Computed values

hydroxylated anatase TiO2 (001) facet with 4.7 singly coordinated OH groups per nm², Cl atom (bonded to Hf) of intact adsorbed HfCl4, adsorption density 0.78 nm⁻²; r2SCAN+rVV10 (remark: the real surface's full reconstruction is left out); bonded Cl–Hf distance: 2.34 Å; height along the surface normal, measured from the adsorbate-free slab's topmost heavy atom: 3.2 Å